Simulation summary

crystal; symmetry; system; functional; remark; result
free-standing (100) slab of monoclinic (P21/c) ZrO₂ with 6 cation layers; -; each surface carrying 2 added HF per 28 Å²; HSE06 on r2SCAN+rVV10 geometries; "this method missed its lab check; sensitive to the arrangement of H; the k-mesh can miss a band edge"; IP (bulk VBM, average of both sides) 8.75 eV
Zr₂Al₂O₇ in non-crystalline form; -; reaction Al-O + HF → Al-F + H-O of one molecule with one Al-O bond, one representative site: d(Al–O) = 1.85 Å, attacked Al neighbors 6 O, leaving O neighbors 2 Al + 1 Zr, ∠Al–O–X = 111°, 114° from this bond; r2SCAN+rVV10; "this method missed its lab check on reaction energies; a learned potential made the glass; other bonds change too; the search is unsure in glasses with a metal; the molecule falls apart with no barrier; the attacked bond doesn't fully break"; ΔE_r with respect to the isolated gas molecule and the empty glass host (exothermic if < 0) -0.56 eV
hydroxylated α-quartz SiO₂(0001) (9.7 geminal OH/nm²); -; "surface O atom (bonded to H and Si; accepting an H bond from O, donating an H bond to O; 0.3 Å below the surface's top heavy atom; one of 14 alike)"; r2SCAN on r2SCAN+rVV10 geometries; -; "ground-state partial charge on O from Bader analysis -1.51 e; Bader charge on O in the core-hole state, including the charge of the hole -0.88 e; initial-state O 1s CLS range over like atoms (max − min) 0.16 eV"
the reaction AlH2(iPr-amd)* → AlH(iPr-amd)* + H* on Cu(111); -; iPr-amd: N,N'-diisopropylacetamidinate; rev-vdW-DF2; this method puts whole depositions too far uphill; ΔE_rxn (species adsorbed separately) -0.32 eV
a-In-Zn-O (cation ratio In:Zn = 1:1); -; "In atom (bonded to 6 O; 3.64 Å from the defect) at interstitial H (charge -1; as a hydroxyl; nearest metals Zn at 2.0 Å, In at 2.4 Å, In at 2.7 Å, In at 2.7 Å and In at 3.0 Å)"; r2SCAN meta-GGA; "not checked against measurements; a learned potential made the glass; metals trap two of the electrons, and in HSE06 such forms are almost never as stable as charge +1; without the cell's charged background, about 0.2 eV higher per unit of positive charge; with the core hole its sign may differ"; "initial-state In 1s core-level binding energy shift relative to the In average in the defect-free film 0.07 eV; In 1s binding energy shift in the initial-state approximation, relative to the same atom without the defect 0.02 eV"
am-InGaZnO₄; -; "O atom (bonded to 3 In and 1 Ga; 3.16 Å from the defect) at interstitial H (charge -1; as a hydroxyl; nearest metals Ga at 2.4 Å, Zn at 2.7 Å, In at 2.7 Å, Ga at 2.9 Å and Ga at 3.0 Å)"; HSE06 on r2SCAN geometries; "such values missed their lab check; a learned potential made the glass; metals trap two of the electrons, and in HSE06 such forms are almost never as stable as charge +1; includes a lasting rearrangement of the glass"; ¹⁷O quadrupole coupling C_Q (eQV_zz/h) 1.80 MHz
a-Ga-Zn-O (cation ratio Ga:Zn = 1:5); -; "Zn atom (neighbours O at 1.91, 1.98 and 2.00 Å; nearest metal Zn at 2.84 Å; 2.47 Å from the defect) at an O vacancy (charge +1; the missing O was bonded to 4 Zn; nearest metals Zn at 1.8 Å, Zn at 2.1 Å, Zn at 2.3 Å, Zn at 2.5 Å and Zn at 3.4 Å)"; HSE06 on r2SCAN geometries; "not checked against measurements; a learned potential made the glass; the isotropic part lacks core polarization; this form is never the stable one in HSE06"; "zinc-67 isotropic hyperfine constant 80.0 MHz; ⁶⁷Zn HFC tensor principal value of least magnitude 72.9 MHz; principal value of A(⁶⁷Zn) with the second-largest magnitude 75.6 MHz; largest-magnitude principal value of the ⁶⁷Zn hyperfine tensor 91.6 MHz"
germanium (100) surface in the 2×1 reconstruction with one hydrogen atom at each end of every dimer; -; etch step (*Ge)2(*GeH)GeH + HF(g) + H2O(g) → (*Ge)(*GeH)GeHF + *GeH + H2O(g) (HF breaking the Ge-Ge back bond, with H2O as the proton's relay), 1.28 nm² surface cell; rev-vdW-DF2//r2SCAN+rVV10; not checked against measurements; "E(slab with both reactants co-adsorbed) − E(slab) − ΣE(isolated molecules) -0.73 eV; E_rxn (non-interacting products minus non-interacting reactants) 0.40 eV; relative energy of the adsorbed product state (separated reactants = 0) -0.02 eV; desorption energy of the gas-phase product 0.42 eV"
HfO₂:(Sc,Nb) in the polar Pca2₁ phase, on 6.25% and 6.25% of cation sites respectively; -; zero stress, single Hf₂₈Sc₂Nb₂O₆₄ SQS, lowest-energy unconstrained switching path found, 32 f.u. reversed; HSE06 on r2SCAN+rVV10 geometries; -; calculated E_g (at the transition state) 4.72 eV
rhodium interstitial in amorphous Ru₈₀P₂₀; -; relaxed from the largest voids, site-averaged; r2SCAN meta-GGA; "this method missed its lab check; a learned potential made the glass; some hops don't start from their lowest state; other atoms move most in some hops; some hops end in hardly any well; single hops understate the barrier to diffusion"; min E_m (single hop) 1.07 eV
gas-phase reaction BH(NMe2)2 → BH(NMe2) + NMe2; -; -; PBE0-D3(BJ); -; "length of the B-N bond to the dissociating ligand before dissociation 1.416 Å; Σ(Wiberg-Mayer bond orders) to the leaving ligand 1.23; inverse compliance constant of the breaking bond 583 N/m; net Bader charge on the leaving group in the reactant -0.74 e; vertical electronic dissociation energy (unrelaxed fragments) 489 kJ/mol"
3C-SiC; -; rhodium on the silicon site; r2SCAN with HSE06 band edges + a polaron self-interaction correction; such peaks were too low in GaN; free-to-bound emission peak (radiative hole capture, initial q = 0) 1.25 eV
the aqueous cleavage of the Si-N bond of Si(OH)3-NH2 (a cluster model of silicon nitride) by water (helped by NH4⁺); -; 3 further explicit waters, etchant at 1 mol/L, associative path; PBE0-D3(BJ)/SMD//B3LYP-D4; "this method missed its lab check; ωB97M-V's Si-N barriers are far below those from measured etch rates"; "largest free energy barrier at 25 °C measured from the reactants or any preceding minimum 32.0 kJ/mol; log10 k (Eyring, per bond, k in s⁻¹, 25 °C, 1 M etchant) 7.2"
the gas-phase reaction Al(acac)I2 → Al(CH3C(O)CHC(CH2)O)I2 + H; -; acac: acetylacetonate; a collision-limit estimate on CCSD(T)//PBE0-D3(BJ) with Lindemann falloff; not checked against measurements; decadic logarithm of the maximum rate coefficient in s⁻¹ at 300 °C in 100 Pa of N₂ -19.0
amorphous In-Ga-Zn oxide (In:Ga:Zn = 4:1:1); -; "In atom (bonded to 5 O; 3.87 Å from the defect) at an O vacancy (charge +2; the missing O was bonded to 3 In and 1 Zn; nearest metals Zn at 2.1 Å, In at 2.4 Å, In at 2.7 Å, In at 2.8 Å and Ga at 3.2 Å)"; r2SCAN meta-GGA; "such values missed their lab check, which had only other elements; a learned potential made the glass; includes a lasting rearrangement of the glass"; "¹¹⁵In C_Q 200 MHz; EFG asymmetry parameter η 0.18"
Si(100)-(2×1), with one H on each dimer atom; -; "Hf atom (in C12H30HfN3; bonded to 3 N, and to Si of the surface) of the adsorbed product of the step Si-H* + Hf(NEt2)4 → Si-Hf(NEt2)3* + HNEt2, coverage 0.85 per nm²"; r2SCAN on r2SCAN+rVV10 geometries; the product may have lower forms; "ground-state partial charge on Hf from Bader analysis 2.16 e; Bader charge on Hf in the core-hole state, including the charge of the hole 2.00 e; Bader electrons gained by the adsorbate upon core-hole creation (overestimates the charge transfer) 0.43"
InP; F-43m; O substituting for P at the (111) coherent twin boundary, rotational twin, q = +1, referenced to the corresponding bulk site on the polar fault's low-energy side; PBEsol on rescaled r2SCAN geometries (VASP); "not checked against measurements; uncertain by about 0.005 eV from the potential step across the fault"; "E_seg (hexagonal stacking, 1.3 Å from the fault midplane toward the cation face) -0.033 eV; relative defect energy ΔE at a cubic (k) site 2.1 Å from the fault mid-plane towards the anion-polar face 0.025 eV"
the gas-phase dissociation SnH2(NCMe) → SnH2 + MeCN; -; NCMe: acetonitrile; PBE0-D3(BJ)//ωB97X-D3(BJ); not checked against measurements; BDE at 0 K 0.63 eV
a-In-Ga-O (cation ratio In:Ga = 1:2); -; "In atom (bonded to 4 O and 1 H; to 5 O without the defect; 1.98 Å from the defect) at interstitial H (charge -1; as H on metal; nearest metals In at 1.8 Å, In at 2.0 Å, Ga at 2.8 Å, In at 3.0 Å and In at 3.6 Å)"; r2SCAN meta-GGA; "not checked against measurements; a learned potential made the glass; usually not the lowest form at this charge; includes a lasting rearrangement of the glass; without the cell's charged background, about 0.2 eV higher per unit of positive charge; with the core hole its sign may differ"; "initial-state In 1s core-level binding energy shift relative to the In average in the defect-free film 0.12 eV; In 1s binding energy shift in the initial-state approximation, relative to the same atom without the defect 0.13 eV"
interstitial H near Si₃N₄ on polar Al₀.₂₅Ga₀.₇₅N faces; -; 1.2 Å into the Al0.25Ga0.75N from interface 1, the metal face, (0001), of Al0.25Ga0.75N against Si3N4, bonded to 1 N at charge +1, bonded to 2 Al + 1 Ga at charge -1; TASK; "one site in one model; shallow levels aren't counted; its depth differs with its charge"; "most stable defect charge state with the Fermi energy at the valence-band maximum of Al₀.₂₅Ga₀.₇₅N 1 e; equilibrium charge state with E_F at the conduction band edge of Al₀.₂₅Ga₀.₇₅N -1 e"
adsorbed NH₂ on a molybdenum (110) surface already covered with 1.1 ethylbenzene molecules per square nanometer; -; 1.75 nm² cell, PhEt: ethylbenzene; rev-vdW-DF2; this method missed its lab check on clean surfaces; ΔE_f [NH₃(g)/H₂(g) reference] -1.20 eV
a 5-layer stack of MoS2 in AbA BcB CaC AbA BcB stacking; -; sites lettered from the bottom, anions in capitals; r2SCAN+rVV10; not checked against measurements; interlayer binding energy per van der Waals gap 22.13 meV Å⁻²
dissociative electron attachment to gas-phase TiCl₂I yielding TiClI⁻ + Cl; -; -; CCSD(T)//ωB97X-D3(BJ); "not checked against measurements; a ground state's spin is unsure"; thermochemical threshold at 0 K 3.16 eV
zircon-type HfSiO₄; -; boron on the silicon site, charge +1, spin 1, about C2v symmetry, nucleus: Si with 4 O at 1.62 to 1.63 Å, 3.53 Å from the atom with the most spin, mean of 2 alike; r2SCAN on HSE06 geometries; a lower, rearranged state exists; N↑ − N↓ in the atom's Voronoi cell -0.001 electrons
hydroxylated wurtzite ZnO(0001) (5.6 bridging OH/nm²); -; "surface Zn atom (bonded to 4 O, and to Cl of the adsorbate; 1.2 Å below the adsorbate-free surface's top heavy atom) beside reacted BCl3 (split into BCl (on O) and 2 × Cl (on Zn)), surface coverage 0.92 nm⁻²"; r2SCAN on r2SCAN+rVV10 geometries; "the slab has an unscreened polarization field; other products may be lower"; "ground-state partial charge on Zn from Bader analysis 1.30 e; Bader charge on Zn in the core-hole state, including the charge of the hole 1.87 e"
surface-hydroxylated (0001) α-Al₂O₃ (areal density of bridging OH = 15.3 nm⁻²); -; "Sn atom (in F3Sn; bonded to 3 F, and to 2 O of the surface) of reacted SnF4 (split into F3HOSn (with OH from the slab, on O) and F (on Al)), surface coverage 0.73 nm⁻²"; PBEsol ΔSCF on r2SCAN+rVV10 geometries; "its lab check passed, but had no case like this; its calibration, in a metal, may not carry over; other products may be lower; less sure, as electrons probably drifted into a level that the hole pulls down"; BE(Sn 3d5/2) relative to E_vac of the surface prior to adsorption (single-line experimental calibration) 491.88 eV
the gas-phase dissociation i-C3F7OCH3⁺ → (CF3)2CFOCH2 + H⁺; -; parent molecule: heptafluoroisopropyl methyl ether; ωB97M-V//ωB97X-D3(BJ); not checked against measurements; 0 K dissociation energy 6.83 eV
Ti(CH₂)(CH₃)(ads) → Ti(CH₃)(ads) + CH₂(ads) on mixed-terminated (N/Ti) TiN(100); -; -; harmonic transition-state theory on r2SCAN+rVV10//rev-vdW-DF2; the same calculation in rev-vdW-DF2 missed its lab check on barriers; "decadic logarithm of the forward rate coefficient in s⁻¹ at 200 °C -11.3; decadic logarithm of the forward rate coefficient in s⁻¹ at 300 °C -7.1; decadic logarithm of the forward rate coefficient in s⁻¹ at 400 °C -4.1; log₁₀(k_−1/s⁻¹), reverse step, per site with θ = 1 for each reacting adsorbate, T = 300 °C 11.0"
amorphous MoO3 with 4.1 OH per nm² (a model of molybdenum's native oxide); -; reaction Hf(NO3)4 → Hf(NO3)3* + NO3*, 1.46 nm² cell; r2SCAN+rVV10; "this method missed its lab check on barriers; a higher saddle may lie on the way; an unconfirmed saddle; one patch of a glass that a learned potential made"; "activation energy from the adsorbed state 1.46 eV; saddle-point energy relative to the isolated reactants 0.20 eV"
F-covered monoclinic ZrO₂(-111), 18.0 F atoms/nm²; -; reaction ZrCl3* + F* + SiCl4(g) → ZrCl4* + SiFCl3(g) at a top Zr atom (originally bonded to already come out onto the surface, 6.4 Å from its site, and has 6 F), reconstructed surface, 1.33 nm² cell; RPBE//r2SCAN+rVV10; "not checked against measurements; a state may be metastable; the surface has many rebuilt forms, and lower ones may exist; the surface is metastable, as it has a lower form"; reaction energy of ligand uptake 0.37 eV
Y_W with an adjacent S vacancy in freestanding single-layer 2H-WS₂; -; -; r2SCAN+rVV10; "a lower bound, as the guest's own compounds aren't counted; not checked against measurements"; "formation energy E_f of the neutral defect in the W-rich limit, relative to hcp Y 1.86 eV; formation energy E_f of the neutral defect in the S-rich limit, relative to hcp Y 0.59 eV"
TiSi₂; Fddd; paired Ti and Si vacancies, axes labelled so that c > b > a; PBEsol + transition-state theory with r2SCAN vibrations; "the same calculation in r2SCAN missed its lab check on diffusion in compounds; a lower path may exist"; log10 of the defect diffusion coefficient along the b axis in cm²/s at 300 °C -14.9